Computed values

Calculations on Mn₂FeO₃ in Immm with r2SCAN+U yield an enthalpy of formation of -1.78 eV atom⁻¹. Calculations on Sr₂Ca₂Mg₇N₈ in P3m1 with DFT (r2SCAN) yield an enthalpy of formation of -0.84 eV atom⁻¹.